We ran PET-OMAD-S (machine-learned potential) on In3P2As (I-4m2) (remark: without LO-TO splitting) and found that its ω_max(Γ) is 314 1/cm.
We ran GGA-PBEsol on Sc7AlN8 (C2/m) (remark: without LO-TO splitting) and found that its ω_max(Γ) is 670 1/cm.